DFT results

We ran PBEsol on C_O in rutile GeO2 (neutral) and found that its minimum principal value of the onsite force-constant tensor Φii of the carbon atom is 8.0 eV/Å², its on-site force constant of C along the intermediate principal axis is 20.5 eV/Å² and its on-site spring constant k_max of carbon in the direction of greatest stiffness is 32.9 eV/Å².
We ran r2SCAN on C_Ga in α-Ga2O3 [R-3c, no. 167] (charge +1, C relaxed off the site) and found that its minimum principal value of the onsite force-constant tensor Φii of the carbon atom is 22.8 eV/Å², its on-site force constant of C along the intermediate principal axis is 64.6 eV/Å² and its on-site spring constant k_max of carbon in the direction of greatest stiffness is 64.6 eV/Å².
When C_N in BN [F-43m, no. 216] (charge -1) is calculated with PBEsol, the isotropic on-site force constant of C is 44.2 eV/Å².
We ran PBEsol on C on O's site in α-Al2O3 [R-3c] (charge -2) and found that its minimum principal value of the onsite force-constant tensor Φii of the carbon atom is 15.3 eV/Å², its on-site force constant of C along the intermediate principal axis is 34.1 eV/Å² and its on-site spring constant k_max of carbon in the direction of greatest stiffness is 43.0 eV/Å².
When C_Mg in periclase (MgO) (charge -2, 2 unpaired electrons, C relaxed off the site, like an interstitial beside a vacancy) is calculated with r2SCAN, the minimum principal value of the onsite force-constant tensor Φii of the carbon atom is 7.6 eV/Å², the on-site force constant of C along the intermediate principal axis is 9.9 eV/Å² and the on-site spring constant k_max of carbon in the direction of greatest stiffness is 38.5 eV/Å².
When C on Si's site in beta-Si3N4 [P63/m] (charge -2, C relaxed off the site) is calculated with HSE06, the minimum principal value of the onsite force-constant tensor Φii of the carbon atom is 22.5 eV/Å², the on-site force constant of C along the intermediate principal axis is 27.0 eV/Å² and the on-site spring constant k_max of carbon in the direction of greatest stiffness is 34.1 eV/Å².
We ran r2SCAN on C_Sn in rutile SnO2 [P42/mnm, no. 136] (neutral, C relaxed off the site, like an interstitial beside a vacancy) and found that its minimum principal value of the onsite force-constant tensor Φii of the carbon atom is 21.6 eV/Å², its on-site force constant of C along the intermediate principal axis is 60.9 eV/Å² and its on-site spring constant k_max of carbon in the direction of greatest stiffness is 67.2 eV/Å².
We ran PBEsol on C_O in zincite (ZnO) (neutral, 2 unpaired electrons) (remark: from a small supercell, whose images affect the defect strongly) and found that its minimum principal value of the onsite force-constant tensor Φii of the carbon atom is 9.0 eV/Å², its on-site force constant of C along the intermediate principal axis is 9.8 eV/Å² and its on-site spring constant k_max of carbon in the direction of greatest stiffness is 14.4 eV/Å².
When C_B in zincblende BAs (charge +1) is calculated with r2SCAN, the isotropic on-site force constant of C is 16.1 eV/Å².
We ran PBEsol on C_P in zincblende GaP [F-43m, no. 216] (charge -1) and found that its isotropic on-site force constant of C is 15.2 eV/Å².
We ran HSE06 on C_Sb in zincblende AlSb (charge -1) and found that its isotropic on-site force constant of C is 13.2 eV/Å².
We ran r2SCAN on C_B in zincblende BP (neutral, 1 unpaired electron) (remark: sensitive to a small gap between the defect's levels) and found that its isotropic on-site force constant of C is 17.3 eV/Å².
We ran PBEsol on interstitial C in wurtzite AlN [P63mc] (charge +2) (remark: from a small supercell, whose images affect the defect strongly) and found that its minimum principal value of the onsite force-constant tensor Φii of the carbon atom is 3.6 eV/Å², its on-site force constant of C along the intermediate principal axis is 3.8 eV/Å² and its on-site spring constant k_max of carbon in the direction of greatest stiffness is 111 eV/Å².